Calculated properties

When Pd₄Ru₂Sc₃Zr₃ (I4/mmm) (+1.6% isotropic strain within the (110) plane) is calculated with HSE06, the theoretical electronic band gap is 0.00 eV. We ran HISS on GaLaPdSn (R3m) and found that its theoretical electronic band gap is 0.00 eV. When Ag2GeTe2O (Cmc21) is calculated with HSE06, the theoretical electronic band gap is 0.71 eV. When Ba₃InO (Pm3̄m) (under biaxial strain of +3% in the (001) plane, other dimensions fixed) is calculated with rSCAN, the theoretical electronic band gap is 0.00 eV.